1. InB2N2P (No. 156): r2SCAN density 4.864 g/cm³, mean distance to the nearest neighbour 1.802 Å, lattice constant a 3.137 Å, lattice constant c 7.830 Å, mean distance from the In site to its 4 nearest neighbours 2.092 Å
2. WVN2 (No. 123): PBEsol density 11.66 g/cm³, mean distance to the nearest neighbour 2.098 Å, lattice constant a 2.986 Å, lattice constant c 4.197 Å, mean distance from the W site to its 6 nearest neighbours 2.107 Å
3. W2CrO9 (No. 65): PBE density 5.821 g/cm³, mean distance to the nearest neighbour 1.866 Å, lattice constant a 5.315 Å, lattice constant b 15.96 Å, lattice constant c 3.792 Å, mean distance from the Cr site to its 6 nearest neighbours 1.841 Å
4. AlB5Sb6 (No. 38): PBE+D3(BJ) density 4.894 g/cm³, mean distance to the nearest neighbour 2.185 Å, lattice constant a 7.175 Å, lattice constant b 3.808 Å, lattice constant c 20.16 Å, mean distance from the Sb site to its first shell of neighbours 2.180 Å